a P adatom on Cu(111) was studied in RPBE (remark: the same calculation in r2SCAN+rVV10 missed its lab check on barriers), where its activation energy for adatom hopping along the easiest direction equals 0.076 eV.
Within PBEsol, Mg/graphene (single adatom) (remark: the same calculation in r2SCAN+rVV10 missed its lab check on barriers) is found to have an activation energy for adatom hopping along the easiest direction of 0.005 eV.